First-principles data

Calculations on the (Al_Hf + Lu_Hf) complex in monoclinic HfO₂ (charge -1, spin 1/2, about C1 symmetry, nucleus: Hf with 7 O at 2.03 to 2.28 Å, 3.72 Å from the atom with the most spin) with r²SCAN on HSE06 geometries (remark: this charge is never the stable one) yield a net spin within the atom's Voronoi cell of 0.000 electrons.